compound  space group  method  result
Cs<sub>3</sub>TlU<sub>2</sub>Se<sub>6</sub>  C2/m, No. 12  r²SCAN+rVV10  sizes of spin moments (with spin-orbit coupling, U) 1.83 μB
Li4AgCl5  P3m1  DFT-r2SCAN  hole mass (in the ab plane) 2.9 m_e
BaSnS<sub>2</sub>  Pmn2<sub>1</sub>, No. 31  r²SCAN+rVV10  mean Bader basin volume (Ba) 26.2 Å³; mean Bader basin volume (Sn) 25.5 Å³; mean Bader basin volume (S) 31.1 Å³
Y<sub>4</sub>Cu<sub>3</sub>Bi<sub>8</sub>  P-4m2, No. 115  r²SCAN+rVV10  colour CIELAB (L*) 76; colour CIELAB (a*) 2; colour CIELAB (b*) -3; colour CIELAB (C*) 3